1. adsorbate layer of OH on Mo3Si(110) with Si termination, 1.35 nm² cell: optB88-vdW//rev-vdW-DF2 (remark: not checked against measurements; the surface itself rearranges) E_f per adsorbate at 11.8 nm⁻² (average, referenced to H2O(g) and H2(g)) -0.93 eV, E_f per adsorbate at 14.8 nm⁻² (average, referenced to H2O(g) and H2(g)) -0.83 eV, E_f per adsorbate at 20.7 nm⁻² (average, referenced to H2O(g) and H2(g)) -0.66 eV
2. clean (100)-oriented TiN surface, reaction HfCpCl3 → C5H4Cl3Hf* + H* (by C-H scission, with the H going to the surface's N; HfCpCl3 = trichloro(cyclopentadienyl)hafnium), 1.16 nm² cell: RPBE//r2SCAN+rVV10 (remark: not checked against measurements) reaction energy from the separated reactants to the adsorbed products 0.96 eV
3. rocksalt-structured GaN with 8.33% of its cation sites taken by Mg and 8.33% by Zr, stress-free, one quasi-random Ga40Mg4Zr4N48 cell: LDA (remark: not checked against measurements) a 4.233 Å
4. gas-phase ion-pair formation e⁻ + SnCl2(NMe3) → SnCl(NMe3)⁺ + Cl⁻ + e⁻: B2GP-PLYP-D3(BJ)//ωB97X-D3(BJ) (remark: not checked against measurements) thermodynamic threshold energy at 0 K 6.49 eV
5. amorphous In2O3, In atom (with a share of the trapped electrons; neighbours O at 2.06, 2.06 and 2.09 Å; nearest metal In at 3.23 Å; 2.96 Å from the defect) at interstitial H (charge -1; as a hydroxyl; nearest metals In at 2.6 Å, In at 2.6 Å, In at 2.8 Å, In at 2.9 Å and In at 3.0 Å): r2SCAN ΔSCF (remark: not checked against measurements; a learned potential made the glass; it may ionize in a larger cell; metals trap two of the electrons, and in HSE06 such forms are almost never as stable as charge +1; includes a lasting rearrangement of the glass; without the cell's charged background, about 0.2 eV higher per unit of positive charge) XPS chemical shift ΔE_b of the In 3d level relative to its mean in the defect-free film -0.74 eV
6. B_Al substitutional defect at the 180° DW on (21-30) in wz-AlN, an IDB* with a kink every 2½ cells, whose step moves those kinks, at +2% biaxial strain across the polar axis, charge 0, one defect per 82 Å² of wall: PBEsol on r2SCAN+rVV10 geometries (remark: not checked against measurements) E_a for the wall step through the defect, easier direction 0.625 eV, barrier to the wall stepping through the defect in the less favourable direction 0.630 eV, overall migration barrier of the domain wall past the defect in the easier direction 0.877 eV, overall activation energy for the domain wall to cross the defect, harder direction 0.878 eV, pristine-wall migration barrier for the same area of wall 0.752 eV
7. bare W(110) surface, reaction [C4H10O3P]* + Mo(PhEt)2 → [C4H10O3P]Mo(PhEt)* + PhEt (Mo(PhEt)2 = bis(ethylbenzene)molybdenum) at a full inhibitor layer of butylphosphonic acid (bound by BuPO3H2 → PC4H10O3* + ½ H2; 5.4 per nm²), less one molecule per cell,, 1.48 nm² cell, gas at 10 Pa: transition-state theory on rev-vdW-DF2//r2SCAN+rVV10 (remark: not checked against measurements; from a constrained structure, not a true saddle; the reference layer relaxed to a lower form; with estimated vibrations) log10 of the site-normalized net reaction rate in s⁻¹ at 150 °C, with competing channels neglected -37.5, log10 of the site-normalized net reaction rate in s⁻¹ at 250 °C, with competing channels neglected -30.9, log10 of the site-normalized net reaction rate in s⁻¹ at 350 °C, with competing channels neglected -26.4
8. dissociative electron attachment to gas-phase IrF2Cl2 yielding F⁻ and IrFCl2: CCSD(T)//ωB97X-D3(BJ) (remark: not checked against measurements) thermodynamic threshold energy at 0 K -0.06 eV